r²SCAN+rVV10 run on t-Hf₀.₅Zr₀.₅O₂ (100) slab in vacuum (P42/nmc, 8 cation layers), hkl referred to a 3.6×3.6×5.2 Å cell, Hf/Zr alternating planes, each face with 1 × (2 N for 3 O) per 37 Å² (remark: the same calculation in HSE06 missed its lab check; it may have no barrier to the lower form; only metastable; the k-mesh can miss a band edge) finished: ionization energy (IE) from the bulk VBM to the higher of the two faces' vacuum levels = 6.45 eV, ionisation potential from the bulk valence band maximum at the lower-vacuum-level face = 6.23 eV